First-principles data

At the r2SCAN meta-GGA level, hexagonal La2NiSi3 (#191) shows a computed band-gap energy of 0.00 eV.
According to r2SCAN+U, orthorhombic AlF6RbV (#74) has a net spin moment of 0.00 μB per atom.
According to r2SCAN meta-GGA, orthorhombic In2Ir3SnY3 (#38) has a mean interband ε″ (800–2500 nm) of 36.
According to HSE06 hybrid DFT, tetragonal As2Ni4Sb2Zr3 (#121) has a computed smallest valence-to-conduction band separation at the same k-point of 1.36 eV, a computed band-gap energy (incl. SOC) of 0.74 eV and a computed Eg^dir (with SOC) of 1.31 eV.
According to r2SCAN+rVV10, monoclinic AuCsS3 (#15) has a ⟨V_Bader⟩(Cs) of 36.1 Å3, a ⟨V_Bader⟩(Au) of 28.1 Å3 and a ⟨V_Bader⟩(S) of 25.5 Å3.
At the r2SCAN+U shifted to the HSE06 gap level, schafarzikite-type MnO4Sb2 shows a computed absorption edge offset above Eg of 0.15 eV, a direct absorption edge (α = 10 μm⁻¹) of 3.65 eV, a direct absorption coefficient at 589 nm of 0.00 per μm and an ideal solar conversion efficiency of a 0.5 micron thick PV cell without phonon-assisted absorption of 4.8 %.
At the r2SCAN meta-GGA level, orthorhombic Mg2PSe (#65) shows an effective electron mass in the c direction of 0.20 m0, a conduction-band effective mass along b of 0.33 m0 and a me*[100] of 0.58 m0.
According to r2SCAN meta-GGA, monoclinic Ca3Ge2N2 (#11) has a Ca 3d partial density of states at the Fermi level per eV per Ca atom of 0.090, a Ge 4s partial density of states at the Fermi level per eV per Ge atom of 0.010, a Ge 4p partial density of states at the Fermi level per eV per Ge atom of 0.21 and a N 2p partial density of states at the Fermi level per eV per N atom of 0.074.
At the r2SCAN meta-GGA level, hexagonal Cu3Ni2Zn3 (#189) shows a Re(ε) at 633 nm of -5.1 and an imaginary dielectric function ε2(633 nm) of 13.
According to r2SCAN meta-GGA, tetragonal LaO2TeY (#107) has a K0 of 78 GPa.
At the r2SCAN+U level, Sr4Fe3ReO12 (Im-3m) shows an electron density-of-states effective mass of 11 m0, a Nc at 300 K of 8.6e+20 per cm³, a gap to the next-higher conduction band in the same spin channel of 0.00 eV, an effective mass of a hole (m*h) of 0.72 m0, a density-of-states mass md* for holes of 2.5 m0 and a 300 K effective density of valence-band states NV of 1e+20 per cm³.
At the r2SCAN meta-GGA level, SrAg2RhF8 (P2/m) shows a number of electrons in occupied 4d states per Ag atom of 9.7, a band center ε_4d − EF of occupied Ag states of -1.60 eV, a number of electrons in occupied 4d states per Rh atom of 6.9, a band center ε_4d − EF of occupied Rh states of -2.53 eV, a number of electrons in occupied 2p states per F atom of 5.6 and a band center ε_2p − EF of occupied F states of -4.17 eV.